First-principles data

crystal & functional & remark & result \\
\hline
orthorhombic ScSi(010)/cubic CaO(100) & r2SCAN+rVV10 with HSE06 band edges & this method failed a lab check: a barrier's change between two metals on one substrate & φBn 0.720 eV; φBp 4.59 eV \\
Ir(001) in contact with wolframite-structured ZnWO₄(010) & r2SCAN+rVV10 with HSE06 band edges & - & φBn 0.860 eV \\